Simulation summary

O_i^0 in SnGe4SSe4 (Cm) (30-atom cell, chemical potentials of the pure elements) was studied in DFT (PBEsol), where its formation energy equals -0.68 eV.
A neutral Ge vacancy (site 2 of 4) in Y3Mn2Ge7 (P2/m) (24-atom cell, from the pure elements) was studied in HSE06 hybrid DFT (remark: doubtful: it includes the strain energy of another functional's geometry), where its formation energy equals -2.39 eV.
Within MS2, V_Si^0 (site 1 of 2) in Ge2Si (P2_1) (supercell size: 24 atoms, chemical potential limit: Si-rich) (remark: doubtful: it includes the strain energy of another functional's geometry) is found to have a formation energy of 2.54 eV.
V_Co^0 (site 5 of 6) in Co6NiGe4 (P3m1) (33-atom cell, chemical potentials of the pure elements) was studied in r2SCAN meta-GGA (remark: doubtful), where its formation energy equals -0.18 eV.
Within HSE06 hybrid DFT, V_C^0 (site 1 of 4) in Ta2TiC3 (Pmmm) (48-atom cell, chemical potentials of the pure elements) (remark: doubtful: it includes the strain energy of another functional's geometry) is found to have a formation energy of 0.71 eV.
V_In^0 in Nb3In (P4/mmm) (supercell size: 32 atoms, chemical potential limit: Nb-rich) was studied in DFT (PBEsol), where its formation energy equals 2.57 eV.
V_Ge^0 (next to 5 Ge, 2 Mo and 3 Ti) in TiMo2Ge6 (C222) (36-atom cell, chemical potentials of the pure elements) was studied in r2SCAN meta-GGA, where its formation energy equals 0.78 eV.
A neutral Co vacancy (next to 4 Co, 3 Ni and 4 Pd) in Co5Pd4Ni3 (Cm) (36-atom cell, from the pure elements) was studied in r2SCAN meta-GGA (remark: doubtful: it includes the strain energy of another functional's geometry), where its formation energy equals 0.99 eV.
Within vdW-DF3-opt1, V_La^0 (14-fold site) in La5Ag2Zn (I4/mcm) (32-atom cell, chemical potentials of the pure elements) (remark: doubtful: it includes the strain energy of another functional's geometry) is found to have a formation energy of 1.55 eV.
V_Ga^0 (5-fold site) in Sc3In3Ga2N8 (Cm) (48-atom cell, chemical potentials of the pure elements) was studied in r²SCAN+rVV10, where its formation energy equals 4.65 eV.
Within r2SCAN meta-GGA, a neutral Pt vacancy (site 1 of 2) in Ba8Pt3Pd2 (C2/m) (26-atom cell, from the pure elements) is found to have a formation energy of 1.32 eV.
V_W^0 in Be12W (I4/mmm) (supercell size: 52 atoms, chemical potential limit: Be-rich) was studied in DFT-LDA (remark: doubtful: it includes the strain energy of another functional's geometry), where its formation energy equals 1.80 eV.
Within DFT (PBEsol), F_i^0 in Sc2In2GaN5 (Immm) (30-atom cell, chemical potentials of the pure elements) is found to have a formation energy of -0.91 eV.
V_Al^0 (next to 5 Al, 5 Co and 4 Ru) in RuCo3CuAl3 (P4mm) (32-atom cell, chemical potentials of the pure elements) was studied in MACE-MPA-0 (machine-learned potential), where its formation energy equals 3.03 eV.
Within r²SCAN+D4, a neutral Ag vacancy (14-fold site) in CaMg2LaAg4 (R-3m) (32-atom cell, from the pure elements) (remark: doubtful: it includes the strain energy of another functional's geometry) is found to have a formation energy of 0.56 eV.
V_P^0 (site 4 of 5) in In7P5Sb2 (R3m) (42-atom cell, chemical potentials of the pure elements) was studied in DFT-LDA (remark: doubtful: it includes the strain energy of another functional's geometry), where its formation energy equals 2.43 eV.